bare monoclinic ZrO2(-111), etch step *OH + *OH → *O + H2O(g) (H2O forming from OH and a neighbouring OH; once the site has reacted with 2 HBr), 1.33 nm² cell by HSE06-D3(BJ)//r2SCAN+rVV10 (remark: not checked against measurements; a higher saddle may lie on the way; the initial surface may have a lower form; the saddle covers only a later part of the step; the saddle covers only part of the step) => reverse barrier from the adsorbed products 0.40 eV
O vacancy near the amorphous HfO2/amorphous InGaZn4O7 interface, 0.8 Å into the amorphous HfO2 from interface 2, total charge 0, reaction: the O vacancy + H2 → 2 H on its cations by DFT (r2SCAN) (remark: one path at one site in one model; not checked against measurements) => backward barrier 0.91 eV
three-coordinated Si defect (2 × Si, 1 × O neighbors) near the interface of Si(001) with HfO2, 0.4 Å into the Si from interface 1, the upper (001) face of Si against HfO2, total charge 0, reaction: Si• + HF → Si-F + H by DFT (r2SCAN) (remark: one path at one site in one model; the released atom ends up bonded, not free; an end point may not be fully relaxed; more than one step, with one saddle converged; not checked against measurements) => backward barrier 1.34 eV
otherwise H-terminated Si(001)-(2×1), reaction SiH2CH3* + H* → SiH2* + CH4(g) (elimination from an adsorbed fragment; the group's CH3 leaves with the other site's H) at neighbouring atoms of two dimers in one row (Ge-SiH2CH3 and Ge-H), 2.36 nm² simulation cell by ωB97M-V//r2SCAN+rVV10 with a CCSD(T) cluster correction (remark: not checked against measurements; the path's product lies well above the lowest) => reverse barrier from the adsorbed products 0.63 eV
an In dangling bond (backed by two As and one O) near the interface of Al2O3 on In-terminated InAs(001), 0.7 Å into the InAs from interface 2, the lower cation-terminated (001) face of InAs against Al2O3, total charge 0, reaction: In• + H2 → In-H + H by DFT (r2SCAN) (remark: one path at one site in one model; the released atom ends up bonded, not free; not checked against measurements) => backward barrier 0.09 eV
AlN(10-10) with each topmost Al capped by one NH2 and each topmost N by one H, etch step *Al + *NH2 + HF(g) → *Al-F + NH3(g) (HF turning NH2 into NH3), lateral cell size: 0.93 nm² by RPBE//r2SCAN+rVV10 (remark: not checked against measurements; a higher saddle may lie on the way; the saddle covers only a later part of the step; the saddle covers only part of the step) => reverse barrier from the adsorbed products 1.48 eV
N dangling bond (backed by two Ga and one Al) near the interface of Si3N4 on the polar faces of Al0.25Ga0.75N, 1.0 Å into the Al0.25Ga0.75N from interface 2, the N face, (000-1), of Al0.25Ga0.75N against Si3N4, total charge 0, reaction: N-H + H′2 → N-H′ + HH′ by RPBE (remark: one path at one site in one model; an end point may not be fully relaxed; the path dips below its end; more than one step, with one saddle converged; not checked against measurements) => backward barrier 1.60 eV
Si dangling bond with three Si back-bonds in the near-interface region of Si(001) covered by SiO2, model 3, 0.8 Å into the Si from interface 2, total charge -1, reaction: Si-H + H in a bond of the channel → bare Si + H2 by hybrid DFT (HSE06) (remark: one path at one site in one model; the bonds that change differ from those named; the products have a lower arrangement; this method missed its lab check) => backward barrier 0.49 eV